DFT results

TiBrCl (space group Imma) by LAK (remark: doubtful: it includes the strain energy of another functional's geometry) → relative energy vs. P4/nmm ordering -5.138 meV per atom
PdAu (space group I4/mmm) by r2SCAN meta-GGA → relative energy vs. P4/nmm ordering -20.26 meV per atom
SnGeO2 (space group Imma) by MACE-MPA-0 (machine-learned potential) (remark: doubtful: it includes the strain energy of another functional's geometry) → relative energy vs. P4/nmm ordering -15.28 meV per atom
Ag2IBr (space group Imm2) by GFN1-xTB (tight binding) → relative energy vs. P4/nmm ordering -5.650 meV per atom
BaSrHfZrO6 (space group F-43m) by DFT-LDA (remark: doubtful: it includes the strain energy of another functional's geometry) → relative energy vs. P4/nmm ordering 3.686 meV per atom
Ca2TeSe (space group P4/mmm) by HSE06 hybrid DFT (remark: doubtful: it includes the strain energy of another functional's geometry) → relative energy vs. P4/nmm ordering 2.223 meV per atom
AuGaTe2 (space group Cmmm), P4/mmm site ordering, fraction of unlike pairs = 67% by DFT (PBEsol) (remark: doubtful: it includes the strain energy of another functional's geometry) → relative energy vs. P4/nmm ordering -4.365 meV per atom